Calculated properties

crystal  space group  theory  result
C14H8Se2  P21/c, No. 14  r2SCAN+rVV10  C 2p orbital occupancy per atom 3.1; H 1s orbital occupancy per atom 0.7; hydrogen 1s band centre (filled states only, valence band top at zero) -6.43 eV; Se 4p orbital occupancy per atom 3.8; selenium 4p band centre (filled states only, valence band top at zero) -3.35 eV
MnYSi2  Cmcm, No. 63  r2SCAN  closest Si–Si contact distance 2.32 angstrom; dNN(Mn–Si) 2.37 angstrom; dNN(Y–Si) 3.00 angstrom